DFT results

BaCN2 (space group R-3m, No. 166), -1% biaxial strain in the (0001) plane; GW (G₀W₀@r2SCAN); calculated Eg 4.73 eV
Nb4TaMo3 (space group P4/mmm); r2SCAN+SOC; calculated Eg 0.00 eV
L12 Pt3Cd; GAM; calculated Eg 0.00 eV
SiAsH (space group R3m, No. 160), on the lattice of SiPH; r2SCAN+D3(BJ); calculated Eg 1.88 eV
Mn2RhIn (space group F-43m, No. 216); PBEsol+DMFT (remark: not the ground state); calculated Eg 0.00 eV
SnSb2Te4 (space group R-3m, No. 166); N12-SX; calculated Eg 0.50 eV
ordered Hg0.2Zn0.8Te (space group R3m, No. 160), at 0.5 GPa; DD-r2SCANH+SOC; calculated Eg 1.18 eV
MgCdPb2P4 (space group I-4, No. 82); hybrid DFT (HSE06); calculated Eg 0.66 eV